We ran HISS on an As-on-O substitution (As<sub>O</sub>) in baddeleyite-type HfO<sub>2</sub> (O site, CN = 3 (Hf), d<sub>avg</sub> = 2.08 Å, M = 0 μB (q = +3), 1 μB (q = +2), metastable at q = +3) (remark: it has rearranged away from the named sites; one charge is never the lowest (negative U); the host also self-traps holes; such values missed their lab check) and found that its PL FWHM (0 K, hole capture, initial charge +2) is 0.41 eV.